crystal	symmetry	case	method	remark	result	experiment
CaLaPdCu	Amm2	Y substituting for La, 1 in 6	DFT-r2SCAN	-	density of states within about 0.4 eV of the Fermi level 0.633 states/eV per atom	-
CrGeO4(110) surface	I4_1md, no. 109	6.6 Å thick	DFT-HSE06	doubtful: the run may have ended in a false, metastable or unconverged electronic or spin state	computed band gap 0.00 eV	-
Sn3GeS2Se6	P3m1, no. 156	-	B3LYP	-	computed widest gap near the Fermi level 1.129 eV; computed gap between filled and empty levels 1.129 eV	-
ScGaAl8N10	Cm, no. 8	-	PET-MAD-S 1.6 (machine-learned potential)	-	volume 10.9 Å³/atom	-
Ir3RhIn4	I4/mmm	neutral Ir-on-In antisite, 32-atom cell, from the pure elements	DFT-PBEsol	-	formation energy 1.80 eV	-
MnSnS4	P2/m, no. 10	two-dimensional crystal, 1 ML	r2SCAN+rVV10	-	largest spin moment on one atom 3.268 μB	-
Mg2Ga(10-11) surface	P6_3/mmc, no. 194	10.6 Å thick	DFT-HSE06	-	density of states within about 0.2 eV of the Fermi level 0.349 states/eV per atom	-
LuHCl	R-3m	sheet, 1 layer	r2SCAN+D3(BJ)	-	height between the outermost atoms 5.950 Å; lattice constant a 3.615 Å	-
FeCo5(010) surface	Cmmm, no. 65	10.5 Å thick	DFT-r2SCAN	-	magnetic moment 2.02 μB/atom	-
La2Ni3AuAs4	P-4m2, no. 115	neutral Ni-on-Au antisite defect (NiAu), cell size N_atoms = 40	OFR2	-	density of states within about 0.4 eV of the Fermi level 0.474 states/eV per atom	-
YZrCo2(110) surface	P4/mmm, no. 123	4.5 Å thick	PET-OMat-S (machine-learned potential)	-	surface energy 1.16 J/m2	-
Mn2Fe3Pt2Ni3	P4mm, no. 99	-	DFT-r2SCAN	not the ground state	lattice constant a 2.730 Å; lattice constant c 17.24 Å; density 10.90 g/cm³; mean distance to the nearest neighbour 2.564 Å; shortest distance between two atoms 2.478 Å	-
Hf2Zr4FeSn2	Amm2, no. 38	-	vdW-DF3-opt1	doubtful: it includes the strain energy of another functional's geometry	energy of mixing from Zr6FeSn2 and Hf6FeSn2 in the P-62m structure 23.02 meV/atom	-
MgGa2SiN4	I-42m, no. 121	-	DFT-HSE06	-	computed smallest direct gap 4.376 eV	-
Mg2SiO4	P-3m1, no. 164	substitutional Cu impurity at the Mg site (CuMg) (site 2 of 2), on 1 of 12 sublattice sites	DSH	-	computed widest gap near the Fermi level 8.668 eV; computed gap between filled and empty levels 8.668 eV; net spin moment of the cell 1 μB; largest spin moment on one atom 0.895 μB	undoped Mg2SiO4 (forsterite, Pnma): band gap = 8.4 eV (single crystal)
HfZrSe3Te	C2/m, no. 12	neutral Hf-on-Zr antisite defect (HfZr) (next to 6 Se), supercell size: 36 atoms, reference: pure elements	DFT-PBEsol	doubtful: it includes the strain energy of another functional's geometry	formation energy -0.02 eV	-